At the LDA level, Zr2GeP3 (P-4m2) (on the lattice of Zr2GeAs3) shows a D(E) averaged from about 0.2 eV below to about 0.2 eV above EF of 0.355 states/eV per atom.
According to GLLB-SC, wurtzite CdTe (P63mc) (+4.5% shear strain between [0001] and [11-20]) has a CBM effective mass of 0.08 m0. Experimentally, unstrained CdTe (zincblende, F-43m) has an electron mass of 0.1 m_e.
At the PBEsol level, MgLaLuO4 (Aem2, orthorhombic) shows a computed electronic band gap of 3.95 eV.
According to PBEsol+DMFT, HfCr4Al3 (P4/mmm, tetragonal) has a largest persistent d-electron local moment in the paramagnet of 2.786 μ_B and a largest unscreened (instantaneous) d-shell local moment of 3.205 μ_B.
At the PBEsol level, Cr4Mo3 (C2/m, monoclinic) (+2.25% biaxial strain in the (001) plane) shows a cell volume per atom of 13.4 Å³ per atom.
At the PBEsol+DMFT level, VSn2TaO8 (Immm) shows a largest persistent d-electron local moment in the paramagnet of 1.952 μ_B and a largest unscreened (instantaneous) d-shell local moment of 2.148 μ_B.
According to PET-OMat-S (machine-learned potential), PtRu8 (I4/mmm, tetragonal) has a cell volume per atom of 14.0 Å³ per atom.
At the evGW@r2SCAN level, Sr4CaTe5 (R-3m, rhombohedral) (on the lattice of Ba4CaTe5) shows a computed electronic band gap of 3.40 eV.